| Compound | Space group | Theory | Elastic constant C11 [GPa] | Elastic constant C12 [GPa] | Elastic constant C13 [GPa] | Elastic constant C33 [GPa] | Elastic constant C44 [GPa] |
|---|---|---|---|---|---|---|---|
| Ce2NbVO8 | I-4 | SevenNet-0 (machine-learned potential) | 132.8 | 181.4 | 69.75 | 151.2 | 17.28 |